First-principles data

With HSE06 on r2SCAN geometries, we obtain for an O atom (bonded to 3 In and 1 Ga; 3.57 Å from the defect) at interstitial H (charge -1; as a hydroxyl; nearest metals Ga at 2.5 Å, In at 2.6 Å, In at 2.8 Å, In at 2.8 Å and In at 3.1 Å) in a-InGaZnO₄ (low density, 5.24 g/cc) (remark: such values missed their lab check; a learned potential made the glass; metals trap two of the electrons, and in HSE06 such forms are almost never as stable as charge +1) a ¹⁷O C_Q of 2.62 MHz.
With HSE06 on r2SCAN geometries, we obtain for an O atom (bonded to 1 In, 2 Ga and 1 Zn; 2.63 Å from the defect) at an O vacancy (charge 0; the missing O was bonded to 1 In and 2 Ga; nearest metals Ga at 1.6 Å, Ga at 1.7 Å, In at 2.0 Å, Ga at 3.0 Å and Ga at 3.3 Å) in amorphous phase of In-Ga-Zn-O with 1:4:1 cation stoichiometry (remark: such values missed their lab check; a learned potential made the glass) a ¹⁷O C_Q of -2.87 MHz.